First-principles data

[r2SCAN+rVV10] polar orthorhombic (Pca21) Hf0.5Zr0.5O2 with Lu on 6.25% of the cation sites and compensating vacancies on 1.56% of the O sites, (001) film, biaxial strain ε = -2%, one quasi-random cation arrangement in a Hf15Zr15Lu2O63 cell (remark: not checked against measurements): mean static relative permittivity at constant strain = 21.3, static relative permittivity εr along the film normal at constant strain = 23.6, direction-averaged optical permittivity = 4.84, long-axis (a) static dielectric constant, strain-clamped = 18.4, low-frequency dielectric constant along [010], clamped cell = 21.7, static k value along the polar c axis at fixed strain = 23.6
[r2SCAN] amorphous Ga2O3, O atom (bonded to 3 Ga; 2.32 Å from the defect) at an O vacancy holding one H (charge -1; as H on metal; the missing O was bonded to 4 Ga; nearest metals Ga at 1.2 Å, Ga at 1.5 Å, Ga at 3.2 Å, Ga at 3.4 Å and Ga at 3.4 Å) (remark: such values missed their lab check; a learned potential made the glass; metals trap two of the electrons, and in HSE06 such forms are almost never as stable as charge +1): ¹⁷O quadrupole coupling constant (C_Q) = 2.42 MHz, asymmetry parameter η of the electric field gradient tensor = 0.44
[r2SCAN + SOC + Boltzmann transport with a constant mean free path] ScPd [Pm-3m], r2SCAN structure (remark: the same calculation in r2SCAN missed its lab check): Hall carrier density at 295 K from the absolute value of the average Hall coefficient = 14.8 ×10²² cm⁻³, μH/λ at 295 K (mean free path λ in nm) = 0.532 cm²/Vs
[r2SCAN+rVV10] free-standing (001) slab of polar orthorhombic (Pca21) HfO2 with 3 cation layers, polar along c, each face carrying 2 H2O per 26 Å² cell, with 1 H⁺ fewer on the positive face and 1 more on the negative face (remark: not checked against measurements): mean d(M–O_2c) at the P⁺ surface = 2.01 Å, avg. Bader charge of O (CN = 2, +P surface) = -1.29 e, mean distance from OH to its 2 neighboring cations at the surface with positive polarization charge = 2.16 Å, average Bader charge of OH coordinated to 2 cations on the positively polarized surface = -0.68 e
[PBEsol ΔSCF on r2SCAN+rVV10 geometries] TiN(111) covered by 2/3 ML O + 1/3 ML OH, both on the N sites that continue the bulk lattice, C atom (bonded to 3 H and N; one of 2 alike) of intact adsorbed HNMe2, adsorbed at a surface density of 1.08 × 10¹⁴ per cm² (remark: its lab check passed, but had no case like this; an idealized termination; at best metastable, as a reacted form is lower; the hole is probably overscreened in this small cell): C 1s binding energy (referenced to the Fermi level, calibrated to one measured line) = 287.28 eV
[scalar-relativistic PBE0] an isolated pair of neutral Fe and Au atoms, lowest electronic state found, relative to the separate atoms (remark: not checked against measurements): interaction energy ΔE_int at 0.8 Å = 429.0 eV, interaction energy ΔE_int at 0.9 Å = 255.9 eV, interaction energy ΔE_int at 1 Å = 157.4 eV, interaction energy ΔE_int at 1.1 Å = 99.24 eV, interaction energy ΔE_int at 1.2 Å = 63.77 eV, interaction energy ΔE_int at 1.3 Å = 40.94 eV
[HSE06 on r2SCAN+rVV10 geometries] wurtzite Al0.83Sc0.17N with In on 12.5% of the cation sites, stress-free, one quasi-random Al34Sc8In6N48 cell, uniform polarization reversal through the layered hexagonal structure: computed electronic band gap (at the transition state) = 3.38 eV
[DD-PBE0 on r2SCAN geometries] Mo interstitial in amorphous SiBCN with an H content of 8%, mean of per-cell minimum-energy sites (remark: not checked against measurements; the glass is a bond-switching model; the guest binds to a flaw of the glass in some cells; this method may prefer other sites; charge or spin leaves the guest in some cells): (2+/+) double donor level above the valence band = 1.18 eV
[LAK on r2SCAN geometries] non-crystalline InGaZnO4, Ga atom (neighbours O at 1.79, 1.85 and 1.90 Å; nearest metal Ga at 3.00 Å; 1.89 Å from the defect) with the most spin in its sphere at an O vacancy (charge +1; the missing O was bonded to 1 In, 1 Ga and 2 Zn; nearest metals Ga at 1.9 Å, Zn at 2.2 Å, Zn at 2.3 Å, In at 2.4 Å and Zn at 3.3 Å) (remark: not checked against measurements; a learned potential made the glass; it may ionize in a larger cell; the isotropic part lacks core polarization; this form is never the stable one in HSE06): a_iso for ⁶⁹Ga = 1698 MHz, smallest-magnitude principal value of the ⁶⁹Ga hyperfine tensor = 1627 MHz, intermediate-magnitude principal value of the ⁶⁹Ga hyperfine tensor = 1629 MHz, ⁶⁹Ga HFC tensor principal value of greatest magnitude = 1837 MHz
[r2SCAN-D4//ωB97X-D3(BJ)] gas-phase dissociative electron attachment e⁻ + SiMe(OEt)2 → Si(OEt)2⁻ + CH3 (remark: not checked against measurements): Eth (thermochemical, 0 K) = 1.82 eV
[HSE06] 4H-silicon carbide, diffusion of the Te_Si-Vac_Si complex, path: the lowest for long-range travel within one plane, charge +1 (remark: a rival form or path lies close; the supercell may bias an open shell's anisotropy; not checked against measurements): biaxial strain sensitivity of the activation energy for migration, (001) plane, tension positive = -344 meV/%, lowest (signed) strain coefficient of the migration energy among orientations, under uniaxial tension along [100] = -214 meV/%, maximum strain derivative of the migration barrier over orientations, uniaxial stress along [100] (tensile strain positive) = -7 meV/%
[rev-vdW-DF2] the reaction MoCp(CO)2* → MoCp(CO)* + CO* on Mo(111) (remark: the saddle has no imaginary mode on a rigid slab): Mo-C separation at the saddle point for the dissociating bond = 2.62 Å, total net Bader charge of the adsorbed species in the TS geometry = -2.41 e, ΔE_ZPE‡ for the forward reaction = -0.01 eV
[r2SCAN+rVV10 on rescaled rev-vdW-DF2 geometries] F in place of one Ni atom 0.2 Å below the Al/Ni-terminated NiAl(110) surface, F relaxes off the site (remark: the same calculation in rev-vdW-DF2 missed its lab check on pure metals): energy to replace nickel with fluorine, using ferromagnetic solid nickel and gas-phase HF minus ½ H2 as reservoirs = -0.61 eV, seg. energy (ref. like site at depth 4.2 Å, negative favors this site) = -2.45 eV
[r2SCAN] tantalum at the coincidence-lattice interface between Mo(110) and the N-terminated (000-1) face of wurtzite-structure AlN, one impurity atom per 0.84 nm², near-coincidence match of 6:5 surface cells, in-plane rotation 19.5°, misfit accommodated by straining AlN 1.4% and -0.6% (remark: not checked against measurements; an idealized interface, with no sites tried inside the AlN): free-surface segregation energy of a solute from a substitutional site in bulk Mo to the Mo fracture surface (negative if bound) = 0.02 eV
[r2SCAN] amorphous In-Ga-Zn-O (In:Ga:Zn = 1:3:6), O atom (bonded to 1 Ga and 2 Zn; to 1 In, 1 Ga and 2 Zn without the defect; 3.94 Å from the defect) at an O vacancy (charge +2; the missing O was bonded to 1 In and 3 Zn; nearest metals Zn at 2.2 Å, In at 2.4 Å, Zn at 2.8 Å, Ga at 3.0 Å and Zn at 3.0 Å) (remark: such values missed their lab check; a learned potential made the glass): ¹⁷O quadrupole coupling constant (C_Q) = 3.11 MHz, asymmetry parameter η of the electric field gradient tensor = 0.55
[LC-ωPBE-D3(BJ)/SMD//B3LYP-D4] silicon nitride wet-etch step in which aqueous H3O⁺ breaks the Si-N bond of the model cluster SiF3-NH2 by acid hydrolysis, 3 additional explicit water molecules, 1 M etchant, associative mechanism (remark: this method missed its lab check; in ωB97M-V/SMD it lies below a neighboring minimum, so is no barrier from that side; probably too high, as the hydronium must stay beside the bond): relative Gibbs energy of TS2 (hydrogen transfer, 25 °C, separated reactants as zero) = 31.1 kJ mol⁻¹